Simulation summary

Within binary-encounter-Bethe (BEB) theory on G0W0 levels//ωB97X-D3(BJ), gaseous Pd(OH)(hfac) (name: (hexafluoroacetylacetonato)(hydroxo)palladium) (remark: not checked against measurements) is found to have a total electron-impact ionization cross section at 70 eV of 24.5 Å², a total electron-impact ionization cross section at 100 eV of 25.7 Å², a total electron-impact ionization cross section at 200 eV of 22.8 Å², a total electron-impact ionization cross section at 500 eV of 14.7 Å² and a total electron-impact ionization cross section at 1000 eV of 9.30 Å². A pair made of a Ti atom occupying a Mg lattice site and a F atom occupying an O lattice site in periclase (magnesia) (0 charge state, S = 3/2, symmetry close to Cs) was studied in DD-PBE0 on HSE06 geometries, where its sum of F atomic spin populations equals 0.12 electrons, its sum of Mg atomic spin populations equals 0.30 electrons, its sum of O atomic spin populations equals 0.40 electrons and its sum of Ti atomic spin populations equals 2.19 electrons. A surface Pt atom (bonded to 9 Pt, and to O of the adsorbate; 1.1 Å below the adsorbate-free surface's top heavy atom) beside reacted acetic acid (split into C2H3O (on O and Pt) and OH (on Pt)) on Pt(111)-(2×2) with 0.25 ML of O in fcc sites (surface coverage 0.94 nm⁻²) was studied in r2SCAN on r2SCAN+rVV10 geometries (remark: other products may be lower), where its Bader charge on Pt in the ground state equals 0.30 e and its final-state partial charge on Pt from Bader analysis, including the charge of the core hole equals 0.28 e. A Zn atom (with a share of the trapped electrons; neighbours O at 1.90, 1.99 and 2.07 Å; nearest metal Ga at 2.38 Å; 4.61 Å from the defect) at an O vacancy holding one H (charge -1; as H on metal; the missing O was bonded to 2 Ga and 1 Zn; nearest metals Ga at 1.7 Å, Zn at 1.9 Å, Ga at 2.5 Å, Zn at 3.2 Å and Ga at 3.3 Å) in amorphous In-Ga-Zn oxide (In:Ga:Zn = 1:3:6) was studied in LAK ΔSCF on r2SCAN geometries (remark: not checked against measurements; a learned potential made the glass; it may ionize in a larger cell; metals trap two of the electrons, and in HSE06 such forms are almost never as stable as charge +1; without the cell's charged background, about 0.2 eV higher per unit of positive charge), where its E_B(Zn 2p) − ⟨E_B(Zn 2p, defect-free film)⟩ equals -0.69 eV. An O atom (bonded to 1 In and 2 Ga; 2.42 Å from the defect) at an O vacancy (charge +2; the missing O was bonded to 3 In and 1 Ga; nearest metals In at 1.9 Å, In at 2.2 Å, Ga at 2.4 Å, In at 2.6 Å and In at 3.3 Å) in amorphous In-Ga-O with In:Ga = 3:1 was studied in r²SCAN (remark: not checked against measurements; a learned potential made the glass; without the cell's charged background, about 0.2 eV higher per unit of positive charge; with the core hole its sign may differ), where its initial-state O 1s core-level shift (CLS) from the mean O binding energy in the defect-free film equals 0.93 eV and its initial-state O 1s core-level binding energy shift relative to the same atom in the defect-free structure equals 0.93 eV. Within r²SCAN, a pair made of a B-site vacancy and a Si atom occupying a B lattice site in cubic boron arsenide in F-43m (ground-state configuration along the migration path) (remark: not checked against measurements) is found to have a relaxation volume ΔV_rel of the -2 charge state, Fermi energy at the valence band edge of 11.4 Å3 and a relaxation volume at charge -2, Fermi level at the bottom of the conduction band of 13.7 Å3. The recoil ejection of F from the surface of fluorinated monoclinic HfO2(001) (7.6 bridging F per nm²) after a further 5.7 replacements per nm² of O by 2 F (individual trajectory of fluorine recoiling perpendicularly outward from 2.37 Å below the slab's highest atom, initial kinetic energy 16.62 eV, 3 F–Hf bonds to the surface, 0 K, 1.06 nm² cell) was studied in r2SCAN molecular dynamics, where its upward displacement of the F atom at 4.18 fs equals 0.54 Å, its upward displacement of the F atom at 8.55 fs equals 1.08 Å, its upward displacement of the F atom at 12.65 fs equals 1.51 Å, its upward displacement of the F atom at 18.45 fs equals 2.01 Å, its upward displacement of the F atom at 25.92 fs equals 2.53 Å and its upward displacement of the F atom at 34.25 fs equals 3.02 Å. Within HSE06 on r2SCAN geometries, an In atom (bonded to 6 O; 3.32 Å from the defect) at interstitial H (charge +1; as a hydroxyl; nearest metals In at 2.6 Å, Ga at 2.7 Å, In at 2.7 Å, In at 3.3 Å and In at 3.4 Å) in amorphous In-Ga-Zn oxide (In:Ga:Zn = 10:1:1) (remark: such values missed their lab check, which had only other elements; a learned potential made the glass; includes a lasting rearrangement of the glass; the sign means little, as η is near 1) is found to have a C_Q(¹¹⁵In) of -217 MHz. Within r2SCAN molecular dynamics, the recoil ejection of SiHCl2 from the surface of Si(111), with one H on each top Si atom, then modified (added HCl: 5.2 per nm²) (kick along the outward normal to the group SiHCl2 as a whole, which has 1 Si-Si bond to the surface and whose Si lies 2.82 Å below the highest atom, 1.15 nm² cell at 0 K) (remark: this method missed its lab check on differences between elements' cohesive energies; may be off, as the trajectory didn't conserve energy well; the threshold for a recoil of one of its atoms alone could be quite different) is found to have an E_th for recoil ejection of 4.82 eV and a recoil threshold energy normalised by the frozen-atom removal energy of 1.64. Within PBEsol (partly with r2SCAN force constants) + T-matrix and Boltzmann transport, Zn on C's site in C in Fd-3m (neutral, 2 unpaired electrons) (remark: the same calculation in r2SCAN missed its lab check; leaves out scattering by the defect's spin or reorientation; rough, as its spin state depends on the k-points) is found to have a lattice thermal conductivity (LTC) with 1 × 10^17 defects/cm^3 at T = 300 K of 2210 W/mK, a κ_L at 300 K with 1 × 10¹⁸ defects/cm³ of 1880 W/mK, a lattice thermal conductivity κ_l (300 K, 1e19 defects/cm³) of 1080 W/mK and a κ_latt(300 K) at a defect concentration of 1×10²⁰ cm⁻³ of 286 W/mK. Within HSE, a Cr atom occupying a La lattice site in A-lanthanum(III) oxide (charge +1, spin 1, about C3v symmetry, nucleus: Cr with 4 O at 1.77 to 1.82 Å, part of the defect and with the most spin) (remark: not checked against measurements) is found to have a ⁵³Cr quadrupole coupling constant of -0.05 MHz. Within PBEsol on r2SCAN+rVV10 geometries, a free-standing (111) slab of monoclinic (P21/c) Hf0.5Zr0.5O2 with 6 cation layers (alternating Hf and Zr planes, bare slab, 1 Sr replacing Hf plus 1 O vacancy per 49 Å² in-plane cell, dopants in the topmost cation layer) (remark: not checked against measurements) is found to have a dopant formation energy with rock-salt SrO as source and monoclinic HfO2 as sink of -0.667 eV per Sr and a doping-induced change in the vacuum level difference (dopant-side surface minus opposite surface) of -0.43 eV.